CrB-type ThRh | r2SCAN | interband ε2 (0.5 eV) 32 | interband ε2 (0.75 eV) 19 | interband ε2 (1 eV) 21 | interband ε2 (1.25 eV) 24 | interband ε2 (1.5 eV) 23 | interband ε2 (2 eV) 24
rhombohedral Sc₂MgO in R3m | r2SCAN | interband ε2 (0.5 eV) 81 | interband ε2 (0.75 eV) 36 | interband ε2 (1 eV) 30 | interband ε2 (1.25 eV) 22 | interband ε2 (1.5 eV) 17 | interband ε2 (2 eV) 12
rhombohedral Co₂NiAl₄ in R3̄m | r2SCAN | interband ε2 (0.5 eV) 30 | interband ε2 (0.75 eV) 36 | interband ε2 (1 eV) 35 | interband ε2 (1.25 eV) 36 | interband ε2 (1.5 eV) 27 | interband ε2 (2 eV) 13
tetragonal IrZn₃ in I4/mmm | r2SCAN | interband ε2 (0.5 eV) 72 | interband ε2 (0.75 eV) 41 | interband ε2 (1 eV) 24 | interband ε2 (1.25 eV) 16 | interband ε2 (1.5 eV) 19 | interband ε2 (2 eV) 14
Sc3PtN in Pm-3m | r2SCAN | interband ε2 (0.5 eV) 37 | interband ε2 (0.75 eV) 40 | interband ε2 (1 eV) 21 | interband ε2 (1.25 eV) 9.3 | interband ε2 (1.5 eV) 8.8 | interband ε2 (2 eV) 9.0
ZrAg2Zn in F-43m | r2SCAN | interband ε2 (0.5 eV) 32 | interband ε2 (0.75 eV) 38 | interband ε2 (1 eV) 32 | interband ε2 (1.25 eV) 25 | interband ε2 (1.5 eV) 20 | interband ε2 (2 eV) 13
tetragonal CaRuIrGa₂ in P4/nmm | r2SCAN | interband ε2 (0.5 eV) 54 | interband ε2 (0.75 eV) 49 | interband ε2 (1 eV) 44 | interband ε2 (1.25 eV) 39 | interband ε2 (1.5 eV) 31 | interband ε2 (2 eV) 20
tetragonal BaMgAu₂Sn in I4̄m2 | r2SCAN | interband ε2 (3 eV) 11 | interband ε2 (5 eV) 5.2